| formula | space group | system | method | result |
|---|---|---|---|---|
| InCu2AgPd2 | P-6m2 | under an applied pressure of 8 GPa | MS1 | DOS near E_F (about ±0.2 eV) 0.350 states/eV per atom |
| Ni2PdCo7 | P3m1 | - | r2SCAN | DOS near E_F (about ±0.2 eV) 0.714 states/eV per atom; spin polarization near E_F -62.15 %; maximum spin magnetic moment on a single atom 1.966 μB |
| Nb6AlSb | Pm-3 | - | mBEEF | DOS near E_F (about ±0.2 eV) 1.317 states/eV per atom |
| Sn5MnV2Si | C2 | +3.6% biaxial strain in (001), no Poisson relaxation | BEEF-vdW | DOS near E_F (about ±0.2 eV) 0.806 states/eV per atom; spin polarization near E_F 28.02 %; maximum spin magnetic moment on a single atom 3.347 μB |